Simulation summary

formula  functional  remark  reaction threshold energy from thermochemistry at 0 K [eV]
AsHI + H⁺ + 2e⁻ channel in the electron ionization of gas-phase AsH$_2$I  PBE0-D3(BJ)//ωB97X-D3(BJ)  not checked against measurements  16.46
the gas-phase ion-pair formation e⁻ + TeCl(SMe) → TeCl⁻ + SMe⁺ + e⁻  B2GP-PLYP-D3(BJ)//ωB97X-D3(BJ)  not checked against measurements  9.06
the gas-phase ion-pair formation e⁻ + Zr(NMe2)(OH)3 → Zr(OH)3⁺ + NMe2⁻ + e⁻  PBE0-D3(BJ)//ωB97X-D3(BJ)  not checked against measurements  9.48
gas-phase dissociative ionization e⁻ + Ni(MeCp)H → NiH⁺ + MeCp + 2 e⁻  r2SCAN-D4//ωB97X-D3(BJ)  not checked against measurements  11.56